| crystal | symmetry | case | theory | remark | result |
|---|---|---|---|---|---|
| ordered CdS0.75Te0.25 | Pmm2, No. 25 | - | PW91 | - | mh* (harmonic average over directions) 0.518 m_e |
| GeBi2Te4 | R3m | sheet, 1 layer | r²SCAN+rVV10 | doubtful | ionisation energy 4.8 eV |
| ordered WS0.25Se1.75 | P3m1, No. 156 | neutral S self-interstitial, cell size N_atoms = 36 | rev-vdW-DF2 | - | theoretical widest gap in the density of states around EF 0.520 eV; theoretical energy of the lowest unoccupied state relative to the highest occupied state 0.520 eV |
| Sb4AsTe4Br | - | Mg atom occupying a Sb lattice site (site 4 of 4) in a sheet, 12.5% Mg substitution | DFT-PBEsol | - | theoretical widest gap in the density of states around EF 0.736 eV; theoretical energy of the lowest unoccupied state relative to the highest occupied state 0.000 eV |
| HfTa3O8 (hafnium tantalum oxide) | C2/m, No. 12 | - | LAK | - | theoretical energy gap 0.0 eV |
| InPbTe2 (indium lead telluride) | P4/mmm, No. 123 | (110) face, thickness t = 12.6 Å | DFT-PBEsol | doubtful | average DOS within approximately ±0.2 eV of the Fermi level 0.352 states/eV per atom |
| TiMoCS | P-6m2 | P substituting for S (next to 6 Mo), 12.5% P | DFT-PBE | - | cell parameter a 3.214 Å; cell parameter along the c axis 11.33 Å; average distance from the dopant site to its 6 nearest neighbors 2.506 Å; atomic volume change ΔΩ/Ω0 -0.242 % |
| ordered Cd0.5Zn0.5Se0.5Te0.5 | R3m, No. 160 | - | PET-OMat-S (machine-learned potential) | - | enthalpy of formation -0.6 eV atom⁻¹ |
| CsGeBr2Cl | Cm, No. 8 | - | DFT (r2SCAN) | - | mean Cl NN distance 2.339 Å; mean Br NN distance 2.568 Å |
| ordered InP0.5As0.5 | Cm, No. 8 | - | PET-OMAD-S (machine-learned potential) | - | atomic volume 27 A^3/atom |
| Ga2GeSiO7 | Cm, No. 8 | (010) face, thickness t = 4.1 Å | DFT-PBEsol | - | E_vac − E_CBM 4.6 eV |
| TaWO4 (tantalum tungsten oxide) | Cmmm, No. 65 | - | DFT-PBE | - | average DOS within approximately ±0.2 eV of the Fermi level 0.425 states/eV per atom |
| Fe3CoB4 | Pm | P substituting for B (site 3 of 4), 25% P | DFT-PBEsol | - | average DOS within approximately ±0.4 eV of the Fermi level 0.728 states/eV per atom; spin polarisation of the electronic states near the Fermi level -32.42 %; total spin moment per cell 1.186 Bohr magnetons; largest atomic spin magnetic moment 0.718 Bohr magnetons |
| Mg5S4Te | R-3m | neutral Mg vacancy (site 3 of 3), 30-atom cell | DFT-PBEsol | - | average DOS within approximately ±0.4 eV of the Fermi level 0.171 states/eV per atom |
| PtPdSe2S2 | P2_1, No. 4 | neutral Se monovacancy (site 1 of 2), cell size N_atoms = 24 | rev-vdW-DF2 | - | mean outward NN displacement Δr around the defect -0.070 Å; max. displacement of host atoms 0.360 Å |
| TaWMo2P4 (tantalum tungsten molybdenum phosphide) | Pmm2, No. 25 | As atom occupying a P lattice site (next to 2 Mo and 4 W), -0.8% biaxial strain in the (001) plane (indexed on the ordered cell), 12.5% As doping | rev-vdW-DF2 | - | average DOS within approximately ±0.4 eV of the Fermi level 0.384 states/eV per atom |